single tungsten adatom on Ru(0001) whose surface layer is a quarter Ta by r2SCAN+rVV10 (remark: the added element's arrangement is assumed) → d(ad–Ru), shortest, most stable site 2.33 Å, adatom height at the lowest-energy site, relative to the outermost atom of the clean surface 1.64 Å, Bader charge in the most favourable adsorption site 0.44 e, adatom local spin magnetic moment, magnitude, by Hirshfeld analysis at the energetically most favorable site 0.00 μ_B